DFT results

At the HSE06 ΔSCF on r²SCAN geometries level, the Si_Ga-Si_Ga associate in InGaZnO4 in P2/m, no. 10 (Ga and Zn ordered in rows, charge +2, atom: Si with 4 O at 1.63 to 1.66 Å, part of the defect) (remark: such values missed their lab check; the frozen core may make Si's shifts 10 to 20% too large) shows a core-level Si 2p binding-energy shift (relative to Si on Ga's site at charge +1) of 0.18 eV. According to detailed balance with unit sticking on rev-vdW-DF2, CO2 adsorbed on the Co/Si-terminated CoSi2(110) surface (remark: this method missed its lab check on binding energies) has a log10 of the desorption rate constant in s⁻¹ (200 °C) of 9.7, a log10 of the desorption rate constant in s⁻¹ (300 °C) of 10.9 and a log10 of the desorption rate constant in s⁻¹ (400 °C) of 11.7.